DFT results

crystal	space group	case	functional	remark	result
MnCoPt6Pd2Ni2	Pm	-	HSE06	-	density of states within about 0.4 eV of the Fermi level 0.414 states/eV per atom; spin polarisation near the Fermi level -16.37 %; largest spin moment on one atom 4.250 μB
Mg-Zr-Pd compound MgZrPd2	P4/mmm	(110) slab, 6.8 Å thick	PBEsol	-	calculated band gap 0.0 eV
barium vanadium tin fluoride (BaVSn2F8)	P-1	(010) slab, 16.5 Å thick	r2SCAN	-	net magnetic moment 0.2 μB/atom
molybdenum cobalt silicide (MoCo3Si5)	I-4m2	neutral silicon-on-cobalt antisite (next to 8 Si), 36-atom supercell, referenced to the pure elements	PBEsol	-	formation energy 2.5 eV
CsVMo2O8	P-3m1	-	PBEsol	-	largest spin moment on one atom 1.323 μB
Ca-Rh-Sn compound CaRhSn2	Cmcm	(001) slab, 7.5 Å thick	r2SCAN+SOC	doubtful	density of states within about 0.2 eV of the Fermi level 0.469 states/eV per atom
aluminum tin tungsten oxide (Al2SnWO8)	Cm	neutral aluminum interstitial, 36-site supercell	HSE06	doubtful	calculated widest gap near the Fermi level 1.172 eV
fcc Ac	-	-	LAK	-	density of states within about 0.4 eV of the Fermi level 1.550 states/eV per atom
Ca-Zn-Al compound CaZn2Al2	-	film, in (100) orientation,, ~8 Å thick, outermost Al replaced by Ga	HSE06	doubtful	work function 3.8 eV
Pt-Ag-Zn compound Pt4AgZn5	P4/mmm	(101) slab, 8.4 Å thick	r2SCAN+SOC	-	density of states within about 0.2 eV of the Fermi level 0.316 states/eV per atom
HoRh2B2C	I4/mmm	-	PBEsol	not the ground state	net magnetic moment 0.6 μB/atom
calcium lead molybdenum oxide (CaPbMo2O8)	I-4	-	r2SCAN	-	mean electron effective mass 2.12 m_e